Calculated properties

[r2SCAN] monoclinic Ru2GeP [P2_1/c, #14], (110) facet: surface energy = 1.83 J/m²
[r²SCAN, for its lowest face] orthorhombic yttrium orthoaluminate: surface energy = 1.66 J/m², ionisation energy of the face = 6.65 eV
[r2SCAN] Mg2Zn3SeS4 [I-4m2]: lattice thermal conductivity in its best direction at 300 K by the Boltzmann equation in r2SCAN = 15.81 W/(m K)
[r2SCAN] orthorhombic IrMo5V6 [Immm, #71]: formation energy = -0.27 eV per atom
[r2SCAN] rhombohedral SnMn2MgO6 [R3, #146]: lowest optical vibration at Γ = 151 cm⁻¹
[Boltzmann equation in r²SCAN] orthorhombic SnZrO4 [Cmmm, #65]: share of the lattice thermal conductivity that is tunnelling between modes at 300 K by the Boltzmann equation in r2SCAN = 1.00 %, ratio of the best direction's lattice thermal conductivity to the worst's at 300 K by the Boltzmann equation in r2SCAN = 1.62, lattice thermal conductivity in its worst direction at 300 K by the Boltzmann equation in r2SCAN = 24.22 W/(m K), mean width of the phonons, as a share of their frequency, at 300 K by the Boltzmann equation in r2SCAN = 1.30 %, mean lattice thermal conductivity at 300 K by the Boltzmann equation in r2SCAN = 29.75 W/(m K), mean lattice thermal conductivity in r2SCAN at 300 K in grains of 20 nm = 9.44 W/(m K)
[r2SCAN] orthorhombic InSm2Te [Cmcm, #63]: volume = 30.2 Å³ per atom
[r²SCAN, from the optical spectrum] Hf3TiN4 [R-3m]: plasma energy of the free electrons = 7.06 eV